Simulation summary

Compound	Symmetry	Functional	Result
Li5CSe2	C2/m	DFT-PBEsol	volumetric mass density 2.64 g/cm3
MnRb2Cl5	Cmcm, orthorhombic	r2SCAN+U+rVV10	volumetric mass density 2.86 g/cm3; formation energy ΔE_cp relative to the most competing phases 14 meV atom⁻¹